Simulation summary

We ran HSE06 ΔSCF on r2SCAN+rVV10 geometries on a surface Hf atom (bonded to 7 O, and to F of the adsorbate; 1.5 Å below the adsorbate-free surface's top heavy atom) beside reacted F2 (split into 2 × F (on Hf)) on bare monoclinic HfO2(-111) (coverage 0.76 per nm²) (remark: its lab check passed, but had no case like this; other products may be lower; less sure for a transition metal in a compound) and found that its ΔBE(Hf 4f7/2) vs. the substrate peak is -0.38 eV.